Simulation summary

Formula; Space group; System; Theory; Remark; Result
ZrMn2P2; I4/mmm; -; r2SCAN-L; -; density of states within about 0.2 eV of the Fermi level 0.783 states/eV per atom
Sr2Zn6Ga3; P-62m; (10-10) facet, 20.0 Å thick film; r2SCAN+D3(BJ)-ATM; -; density of states within about 0.2 eV of the Fermi level 0.378 states/eV per atom
Sc3Pt4In; R-3m; -; r²SCAN; -; density of states within about 0.2 eV of the Fermi level 0.463 states/eV per atom
Ca3Zn2Si4; C2/m; (010) facet, 4.1 Å thick film; HSE; -; density of states within about 0.2 eV of the Fermi level 0.491 states/eV per atom
Nb2Se; C2/m; (100) facet, 6.9 Å thick film; HSE; doubtful; density of states within about 0.2 eV of the Fermi level 0.486 states/eV per atom
Ca5Ag; P4/mmm; (110) surface, 10.6 Å film; r2SCAN+SOC; doubtful; density of states within about 0.2 eV of the Fermi level 1.094 states/eV per atom
Au3InSbBi; P21/m; (100) facet, 14.8 Å thick film; LDA; -; density of states within about 0.2 eV of the Fermi level 0.406 states/eV per atom
MoRu4Al3; I4/mmm; (100) facet, 8.5 Å thick film; r²SCAN; -; density of states within about 0.2 eV of the Fermi level 0.660 states/eV per atom
kotulskite (PdTe); -; (11-20) facet, 10.4 Å thick film; HSE12s; -; density of states within about 0.2 eV of the Fermi level 0.441 states/eV per atom
YTiNbIr2; I-4m2; (100) facet, 4.3 Å thick film; rev-vdW-DF2; -; density of states within about 0.2 eV of the Fermi level 0.878 states/eV per atom
Mo4ReS8Se2; Cm; sheet, 2-layer; HSE06+D3(BJ); doubtful: the average over energy may be far from the value at the Fermi level itself, and can even change the other way; density of states within about 0.2 eV of the Fermi level 0.300 states/eV per atom
HfTiMnRh; -; (110) film, ~9 Å thick; r²SCAN; doubtful; "density of states within about 0.2 eV of the Fermi level 0.573 states/eV per atom; spin polarisation near the Fermi level -33.08 %; largest spin moment on one atom 3.442 μB"
TiCoPtGa; I-4m2; (100) facet, 9.6 Å thick film; r²SCAN; -; density of states within about 0.2 eV of the Fermi level 0.650 states/eV per atom
Ca2LaIr; Pnma; (110) facet, 8.9 Å thick film; HSE; -; density of states within about 0.2 eV of the Fermi level 0.615 states/eV per atom
MnRh3Ga2; P-3m1; (11-20) facet, 6.3 Å thick film; r²SCAN; -; "density of states within about 0.2 eV of the Fermi level 0.519 states/eV per atom; spin polarisation near the Fermi level 25.77 %; largest spin moment on one atom 4.128 μB"
LaSc2Rh9; C2/m; (100) facet, 12.6 Å thick film; WC; -; density of states within about 0.2 eV of the Fermi level 1.029 states/eV per atom
Y3Sc2; R-3m; (11-20) facet, 3.4 Å thick film; r2SCAN+SOC; -; density of states within about 0.2 eV of the Fermi level 2.406 states/eV per atom
ZrAgAl; P-6m2; (11-20) facet, 9.0 Å thick film; r2SCAN+rVV10+SOC; -; density of states within about 0.2 eV of the Fermi level 0.889 states/eV per atom
LaYBiTe; R3m; -; SCAN+rVV10; -; "density of states within about 0.2 eV of the Fermi level 0.425 states/eV per atom; mean Fermi velocity 6.333 10⁵ m/s"
Ta10W; C2/m; (100) facet, 17.5 Å thick film; HSE12s; -; density of states within about 0.2 eV of the Fermi level 0.899 states/eV per atom
Ca2Au2Zn; P4/mbm; -; sX-LDA; -; density of states within about 0.2 eV of the Fermi level 0.460 states/eV per atom
LaRhPdP2; -; (100) film, around 8 Å in thickness, indices relative to the ordered structure's axes, outermost La exchanged for Y; GGA-PBEsol; -; density of states within about 0.2 eV of the Fermi level 0.616 states/eV per atom
La2NiCuO6; -; (11-20) film, about 11 Å thick, with N for the outermost O; GGA-PBEsol; -; "density of states within about 0.2 eV of the Fermi level 0.393 states/eV per atom; spin polarisation near the Fermi level -40.43 %; largest spin moment on one atom 0.788 μB"
Mn4GaAl5; C2/m; -; HSE; -; "density of states within about 0.2 eV of the Fermi level 0.296 states/eV per atom; spin polarisation near the Fermi level -18.15 %; largest spin moment on one atom 3.605 μB"